First-principles data

magnesium at the Mo(110)//bcc Ta(110) coincidence interphase boundary, lowest-energy site, 1 solute atom per 0.63 nm², 9:8 coincidence of surface unit cells, 19.5° in-plane rotation, Ta strained by 1.1% and 1.1% by r2SCAN meta-GGA (remark: an idealized interface, with no sites tried inside the Ta; an atom of the conductor has entered the other material) => r_min(Mg–Mo) measured from the solute 2.76 Å, Bader charge of the magnesium solute 1.56 e, Voronoi volume VV of solute Mg 16.0 Å3